DFT results

crystal	symmetry	functional	net magnetization [μ_B/atom]
Mn₂Pd₃Si₂	Pbam, no. 55	DFT-PBE	1.08
MoMn	P4/mmm	DFT (r2SCAN)	0.00